First-principles data

At the DFT (r2SCAN) level, Nd2Ni2Rh in Cmce, no. 64 shows a compression modulus of 104 GPa.

At the Boltzmann equation in r2SCAN level, monoclinic wolframite ScNbO4 shows a proportion of the phonon thermal conductivity due to interband tunnelling at room temperature in r2SCAN of 6.04 %, a max-to-min anisotropy ratio of the phonon thermal conductivity at room temperature from r²SCAN BTE calculations of 1.83, a worst-direction phonon thermal conductivity k_ph at room temperature (Boltzmann transport, r2SCAN) of 5.71 W/mK, a mean fractional phonon linewidth ⟨Γ/ω⟩ at room temperature from r²SCAN of 1.9 % and an average κ_L at room temperature (BTE, r2SCAN) of 8.33 W/mK.

According to r2SCAN+U, AgV2O6 in P-1, no. 2 has a volume of 11.6 Å³/atom.

According to hybrid DFT (HSE06), Cu4W5O17 in P-1 has a net spin moment of 0.00 μB per atom.

At the r2SCAN+U level, Li3Ni4SbO8 in C2/m, no. 12 shows a net spin moment of 0.25 μB per atom.

At the DFT (r2SCAN) level, Sc3CuGa3 in C2/m, no. 12 shows a G-modulus of 56 GPa and a modulus of elasticity of 139 GPa.

At the Ziman's formula (on r2SCAN's electron-phonon coupling, with PBEsol's spin-orbit correction) level, Zr2PtSi2 in C2/m (spin-orbit: if heavy) shows a phonon-limited temperature coefficient of resistivity α (300 K) of 0.368 % per K.

At the hybrid DFT (HSE06) level, C4N6 in Cmce, no. 64 shows a ΔH_f of 0.73 eV per atom.